With PET-OMAD-S (machine-learned potential), we obtain for a neutral Ca vacancy in ordered Sr0.5Ca0.5ZnSi [P-3m1, No. 164] (pure-element reservoirs, 24-atom supercell) a formation enthalpy of 3.44 eV.